First-principles data

Q: What does r2SCAN+rVV10 give for AgCuSn2Te4 (Fmm2)?
A: The Ag 4d PDOS per atom integrated over occupied states is 9.9, the occupied Ag 4d band centre relative to EF is -4.13 eV, the Cu 3d PDOS per atom integrated over occupied states is 9.8, the occupied Cu 3d band centre relative to EF is -2.31 eV, the Sn 5s PDOS per atom integrated over occupied states is 1.6 and the occupied Sn 5s band centre relative to EF is -7.25 eV.

Task: estimate the r²SCAN result for ScAsO3 (No. 15).
Answer: hole effective mass at 6° from the a axis 4.7 m₀, effective hole mass along a direction tilted 6° from the normal to the a–b plane 10 m₀ and hole effective mass along the b axis 12 m₀